Q: What does HSE06 hybrid DFT give for zincblende aluminum phosphide?
A: The P–Al distance to the 4 nearest Al neighbors is 2.37 angstrom and the P–Al stretching force constant for the 4 nearest Al neighbors is 6.5 eV/Å².